Computed values

Formula & Case & Functional & Remark & Result \\
\hline
substitutional zinc (Zn_Al) near the interface in an amorphous Al2O3-on-InGaZnO4 stack, both layers amorphous & distance to interface 2 = 0.4 Å, in a-Al2O3, O coordination number 4 & HISS & one site in one model; a metastable level in HSE06; involves a charge at which the stack's own anions bond to each other; not converged with the cell's size; the same calculation in HSE06 missed its lab check & E_t − E_v (+1/0), a-InGaZnO4 1.86 eV \\
substitutional nitrogen (N_O) near the interface in an amorphous SiO2-on-InGaZnO4 stack, both layers amorphous & d = 3.0 Å from interface 1 into a-InGaZnO4, first shell 1 Ga / 1 In / 2 Zn & HISS & one site in one model; a metastable level in HSE06; not converged with the cell's size; the same calculation in HSE06 missed its lab check & E_t − E_v (0/-1), a-InGaZnO4 2.29 eV \\
O interstitial near the amorphous HfO2/amorphous InGaZnO4 interface & in a-InGaZnO4 6.9 Å from interface 2, nearest neighbours 1 In + 1 O + 1 Zn when q = 0, 1 Ga + 3 Zn when q = -2 & HISS & one site in one model; a metastable level in HSE06; the glass itself may hold the carrier; includes a wider rearrangement of the stack; the same calculation in HSE06 missed its lab check & E_t − E_v (0/-1), a-InGaZnO4 2.86 eV \\